formula  space group  case  method  remark  result  lab value
Mg2SnO4  Imma  (001) surface  r2SCAN+rVV10  from the mean of two faces 0.4 eV apart; about 1.0 eV more on a face of like energy  ionization energy (IE) calculated with a semilocal XC functional 6.67 eV; electron affinity χ from a semilocal functional 4.44 eV  -
Pt3Cd  Pm-3m  (111) surface  DFT-r2SCAN  -  surface energy σ 1.36 J/m2  -
orthorhombic Cu₈GeS₆  -  -  DFT-r2SCAN  -  crystal density 5.43 g/cm³; energy relative to the most stable decomposition products 71 meV/atom; cohesive energy Ec 3.76 eV per atom  density 5.358 g/cm³ (α, orthorhombic, from X-ray cell)
Na₂Sr₆Ni  Fm3̄m  -  r2SCAN+rVV10  -  magnetic moment per atom 0.00 Bohr magnetons per atom  -
CeHf₂N₄  Pnma  -  r2SCAN+rVV10  -  mean atomic volume 12.7 Å^3/atom  -
Fe₅AlSi₄  R3̄m  -  DFT-r2SCAN  -  formation energy per atom -0.30 eV per atom  -
Zr₄AsTe₅ (100) surface  C2/m  -  the study of adsorption in HSE06 (starting from r2SCAN's structures)  -  H adsorption energy (HSE06) 0.468 eV  -
Nb2Pd3Se8  Pbam  -  r2SCAN+rVV10  -  crystal density 6.50 g/cm³; energy relative to the most stable decomposition products -37 meV/atom; cohesive energy Ec 4.45 eV per atom  -